diindium pentatelluride(II), (0 0 1) face, outermost layer Te, subsurface Te and In, from the bulk band edges
functional: hybrid DFT (HSE06)
electron affinity: 3.92 eV

cubic Mg(NO3)2 (magnesium dinitrate) [Pa-3, cubic], (1 1 1) face, outermost layer 3 O, subsurface N3O3, from the bulk band edges
functional: hybrid DFT (HSE06)
electron affinity: 3.52 eV